{"formula": "zinc-blende gallium(III) arsenide", "sg": "F-43m, no. 216", "case": "point defect P_Ga, charge +1, spin 1/2, about C3v symmetry, nucleus: As with 4 Ga at 2.45 to 2.46 Å, 3.99 Å from the atom with the most spin, mean of 6 alike", "xc": "DD-PBE0 on HSE06 geometries", "remark": "the isotropic part lacks core polarization", "A_iso(⁷⁵As) [MHz]": 45.7, "b(⁷⁵As) (anisotropic hf term, A∥ = a + 2b) [MHz]": 3.23}
{"formula": "α-quartz silicon dioxide", "case": "(C_Si + As_Si) complex, charge 0, spin 1/2, about C1 symmetry, nucleus: As with 4 O at 1.73 to 1.90 Å, part of the defect and with the most spin", "xc": "PBEsol on HSE06 geometries", "remark": "this charge is never the stable one; the isotropic part lacks core polarization; in a test radical the isotropic part was over 25% off the all-electron value", "A_iso(⁷⁵As) [MHz]": 3621, "b(⁷⁵As) (anisotropic hf term, A∥ = a + 2b) [MHz]": 67.2}